compound  case  theory  remark  Et − Ev (+2/+1), 4H-SiC [eV]  Et − Ev (+1/-1), 4H-SiC [eV]
a Si vacancy near the interface of SiO2 on the polar faces of 4H-SiC  6.4 Å into the 4H-SiC from interface 2, the C face, (000-1), of 4H-SiC against SiO2, at a site bonded to 4 C  TASK  one site in one model; the defect moves or rebonds away from this site; the same calculation in HSE06 missed its lab check  1.04  1.39